Formula & Symmetry & Case & Theory & Remark & Result \\
\hline
interstitial oxygen close to the interface of m-HfO$_2$(001) with amorphous SiO$_2$ & - & 2.2 Å into the monoclinic HfO2 from interface 1, bonded to 2 Hf + 1 O at charge +2, bonded to 2 Hf + 1 Si at charge -2 & HSE06 hybrid DFT & one site in one model; the defect moves or rebonds away from this site; its depth differs with its charge & spin-only total magnetic moment of the supercell, charge state -2 0.00 μ_B; d$_{min}$ of the O atom (bond to Si, q = -2) 1.609 Å; IAO charge of the O atom, charge state -2 -0.88 e \\
amorphous indium-zinc oxide (1:1 In:Zn) & - & O atom (bonded to 4 In; 3.45 Å from the defect) at an O vacancy holding one H (charge -1; as H on metal; the missing O was bonded to 1 In and 3 Zn; nearest metals Zn at 2.2 Å, Zn at 2.2 Å, Zn at 2.2 Å, In at 2.3 Å and Zn at 2.7 Å) & LAK on r2SCAN geometries & such values missed their lab check; a learned potential made the glass; it may ionize in a larger cell; metals trap two of the electrons, and in HSE06 such forms are almost never as stable as charge +1 & ¹⁷O QCC (C_Q) 1.39 MHz \\
reaction in which HO$_2$⁻ in water oxidizes the silicon–silicon bond of the Si model cluster SiH$_2$(SiH$_3$)-SiH$_3$ & - & no additional explicit water molecules, 1 M etchant, stepwise oxidation & ωB97M-V/C-PCM//B3LYP-D4 & this method missed its lab check; with so few waters the barrier may be far off & Gibbs free energy of activation ΔG‡ at 25 °C for the greatest climb from the reactants or any previously reached minimum 37.5 kJ mol⁻¹; common logarithm of the transition-state theory (TST) rate per bond per second in 1 molar etchant at 25 °C 6.2 \\
amorphous In-Ga-Zn-O (In:Ga:Zn = 5:1:6) & - & O atom (bonded to 2 In and 2 Zn; 3.02 Å from the defect) at an O vacancy with one H 2.6 Å away (charge -1; as H on metal; the missing O was bonded to 2 In and 2 Zn; the metals nearest to the vacant site are In at 1.6 Å, In at 1.9 Å, Zn at 2.6 Å, Zn at 2.7 Å and Zn at 2.9 Å) & r2SCAN meta-GGA & such values missed their lab check; a learned potential made the glass; it may ionize in a larger cell; metals trap two of the electrons, and in HSE06 such forms are almost never as stable as charge +1 & ¹⁷O QCC (C_Q) -2.01 MHz; quadrupolar asymmetry parameter η$_Q$ 0.10 \\
the reaction (CH3)3CNH2* → (CH3)3CNH* + H* on Mo(110) precovered with 10.7 F per nm² & - & 1.12 nm² cell & rev-vdW-DF2 & this method missed its lab check on clean surfaces' barriers; the layer has a lower arrangement that the search missed; the layer rearranges into a higher form than its reference, and a lower one may exist; any barrier to entering the layer is left out & saddle-point energy with respect to the gaseous reactant -0.49 eV \\
Si$_2$Cl$_6$* dissociation to 2 SiCl$_3$* on the Si termination of NbSi$_2$(10$\bar{1}$2), precovered with 13.7 F per nm² & - & supercell area of 1.53 nm² & RPBE//rev-vdW-DF2 & the surface itself rearranges; the barrier may be too high, as the path starts above the reactants' lowest state; the layer rearranges into a higher form than its reference, and a lower one may exist; may include a further rebuilding of the surface; no saddle, and the path may rise further; the reactant is unbound in this method, so this means little & ΔE$_{max}$ of the proposed path vs. adsorbed reactant 3.54 eV \\
reaction HCl* → Cl* + H* on Si-terminated PtSi(011) (axes b < a < c) precovered with 10.1 Si per nm² & - & supercell area of 1.58 nm² & r2SCAN+rVV10//rev-vdW-DF2 & not checked against measurements & ΔE of reaction with adsorbates at infinite separation -1.65 eV \\
magnesium at a Σ3 (112)[1$\bar{1}$0] symmetrical tilt grain boundary in face-centered cubic iridium & - & sitting substitutionally on Ir positions, solute excess counted as 2.76 solute atoms per nm² & LAK + Landauer transport & the same calculation in r2SCAN missed its lab check on pure metals' clean boundaries; may not be converged & added area-specific resistance vs. the undoped boundary 0.214 fΩ m²; ASR (area-specific resistance) 0.817 fΩ m²; mean electron reflection probability 61.7 %; Landauer conductance per unit area 0.7548 ×10¹⁵ S/m² \\
amorphous In-Ga-Zn-O (In:Ga:Zn = 2:1:3) & - & O atom (bonded to 2 In and 2 Zn; 3.80 Å from the defect) at an O vacancy (charge +2; the missing O was bonded to 3 In and 1 Zn; nearest metals In at 2.1 Å, In at 2.4 Å, In at 2.7 Å, Zn at 2.8 Å and Zn at 3.4 Å) & r2SCAN meta-GGA & not checked against measurements; a learned potential made the glass; includes a lasting rearrangement of the glass; without the cell's charged background, about 0.2 eV higher per unit of positive charge; with the core hole its sign may differ & O 1s BE shift (initial state only) vs. mean O BE of the defect-free film 0.19 eV; initial-state O 1s core-level shift (CLS) from the same atom's binding energy in the pristine structure -0.38 eV \\
Q³ α-cristobalite SiO$_2$(101) surface (4.9 SiOH nm⁻²) & - & band of the free O-H stretch of hydrogen-bonded OH2 bonded to Y (one mode per cell) at the reacting site before the step Y-O-H* + HfCl4 → Y-O-HfCl3* + HCl (earlier: YCp3 binds at O-H and loses Cp as CpH, then H2O replaces the grafted group's Cp with OH, releasing CpH (twice)), 1.6 nm² surface cell & GGA-PBEsol & not checked against measurements; one OH had gained or lost an atom beforehand, which the equation doesn't show & out-of-plane IR intensity per cell 45 km/mol \\
4H-silicon carbide & - & defect pair of Si-site Mg and Si-site B, 4H polytype, charge 0, spin 3/2, on the quasi-cubic site of Si and the quasi-cubic site of Si, about C1 symmetry, nucleus: Si with 4 C at 1.88 to 1.90 Å, 1.88 Å from the atom with the most spin & PBEsol on HSE06 geometries & the ground state is unsure & N↑ − N↓ in the atom's Voronoi cell 0.014 electrons \\
Al$_3$Ru$_2$ & I4/mmm & Ru-site Hf & PBEsol on r2SCAN geometries & not checked against measurements & solution energy of Hf relative to bulk Hf and bulk Ru 1.33 eV \\